DFT results

Task: estimate the r²SCAN result for monoclinic Ac1 F8 In1 Na2 (P2/m, No. 10).
Answer: mh* along c 2.1 m_0

Task: estimate the r²SCAN result for rhombohedral Ba3 Ir1 Na1 O6 (R-3c, No. 167).
Answer: hole eff. mass (ab plane) 24 m_0 and mh* along c 36 m_0

Q: What does r2SCAN+rVV10 give for monoclinic Ba2(H2PO3)2(C2O4) (C2/c, No. 15)?
A: The mh* along c is 2.7 m_0, the mh* normal to the bc plane is 31 m_0 and the hole effective mass along b is 38 m_0.

Task: estimate the r2SCAN+rVV10 result for rhombohedral Ag1 Br6 Hg2 Li1 (R-3, No. 148).
Answer: hole eff. mass (ab plane) 2.0 m_0 and mh* along c 3.5 m_0

Task: estimate the r2SCAN+rVV10 result for Na5CaBr7 (Cmcm).
Answer: mh* along c 1.7 m_0, hole effective mass along b 3.0 m_0 and hole effective mass along the a axis 3.6 m_0

Q: What does r2SCAN+U give for monoclinic Mn1 O3 Zn1 (C2/m, No. 12)?
A: The hole effective mass at 12° from [10−1] is 1.2 m_0, the hole effective mass at 11° from [101] is 3.2 m_0 and the hole effective mass along b is 4.6 m_0.

Task: estimate the r2SCAN+rVV10 result for tetragonal I2 Nd1 Np1 O2 (P4mm, No. 99).
Answer: hole eff. mass (ab plane) 16 m_0

Task: estimate the r2SCAN+rVV10 result for monoclinic Br6 Ir1 Rh1 (C2, No. 5).
Answer: mh at 17° to [100] 1.4 m_0, hole effective mass along b 1.9 m_0 and hole effective mass at 17° from the normal to the ab plane 2.7 m_0

Task: estimate the r²SCAN result for Ca11Mn2N10 (Cm).
Answer: hole effective mass along the a axis 3.2 m_0 and hole effective mass along b 4.0 m_0

Task: estimate the r2SCAN+rVV10 result for rhombohedral Bi1 Cl6 Cs1 Na2 (R3, No. 146).
Answer: hole eff. mass (ab plane) 8.5 m_0 and mh* along c 8.8 m_0

Task: estimate the r²SCAN result for tetragonal Cl1 Cu1 K4 O15 V5 (P4, No. 75).
Answer: mh* along c 0.65 m_0

Task: estimate the r²SCAN result for 21H-SiC (P3m1, No. 156).
Answer: hole eff. mass (ab plane) 1.2 m_0 and mh* along c 11 m_0
When SiC (4H, P63mc) is measured, the hole mass is 0.66 m_e (in the basal plane). When SiC (6H, P63mc) is measured, the hole mass is 1.85 m_e (along c).

Q: What does r2SCAN+rVV10 give for rhombohedral La1 P1 S1 Sr1 (R3m, No. 160)?
A: The hole eff. mass (ab plane) is 1.0 m_0 and the mh* along c is 1.1 m_0.

Q: What does r2SCAN+rVV10 give for monoclinic Rb3 S3 Sn1 (C2/m, No. 12)?
A: The hole effective mass at 5° from the normal to the ab plane is 0.87 m_0, the hole effective mass along b is 1.5 m_0 and the mh at 5° to [100] is 12 m_0.

Q: What does r²SCAN give for trigonal Ba1 O6 Pa1 Ta1 (P-31c, No. 163)?
A: The hole eff. mass (ab plane) is 2.1 m_0 and the mh* along c is 5.3 m_0.

Q: What does r2SCAN+rVV10 give for UOICl (R3m)?
A: The hole eff. mass (ab plane) is 5.7 m_0 and the mh* along c is 19 m_0.

Task: estimate the r²SCAN result for monoclinic Al1 Ga2 Mn1 S6 (C2/c, No. 15).
Answer: hole effective mass at 6° from [101] 1.1 m_0, hole effective mass along b 5.2 m_0 and hole effective mass at 26° from [10−1] 6.2 m_0

Task: estimate the r2SCAN+U result for monoclinic Br1 Fe1 O2 Sr1 (C2/m, No. 12).
Answer: hole effective mass along b 18 m_0 and mh at 3° to [100] 27 m_0

Q: What does r²SCAN give for K3MgH5 (I4/mcm)?
A: The hole eff. mass (ab plane) is 5.4 m_0 and the mh* along c is 2.1 m_0.

Q: What does r2SCAN+rVV10 give for C13H8BrNO3S (P-1)?
A: The hole effective mass along the a axis is 0.81 m_0, the effective mass of holes at 8° to the ac-plane normal is 16 m_0 and the effective hole mass along a direction tilted 11° from the c axis is 39 m_0.

Q: What does r2SCAN+rVV10 give for orthorhombic Ba3 Bi4 (Fdd2, No. 43)?
A: The hole effective mass along the a axis is 0.60 m_0, the mh* along c is 1.2 m_0 and the hole effective mass along b is 6.3 m_0.

Q: What does r2SCAN+U give for triclinic Ca1 Mn2 O14 P4 (P1, No. 1)?
A: The hole effective mass along the a axis is 2.5 m_0.

Task: estimate the r²SCAN result for CsFeHfS3 (P-1).
Answer: hole effective mass at 21° from [111] 3.8 m_0 and hole effective mass at 5° from [1−1−1] 31 m_0

Q: What does r2SCAN+rVV10 give for CsRa2I5 (Immm)?
A: The hole effective mass along the a axis is 7.2 m_0, the hole effective mass along b is 11 m_0 and the mh* along c is 24 m_0.